When Os2Ru2GeSn3 in P1 is calculated with AM05, the energy of mixing from Ru4GeSn3 and Os4GeSn3 in the R3 structure is -7.495 meV/atom. We ran DFT (PBE) on Ge1 Os1 Ru3 Sn3 in P1 and found that its energy of mixing from Ru4GeSn3 and Os4GeSn3 in the R3 structure is -4.605 meV/atom.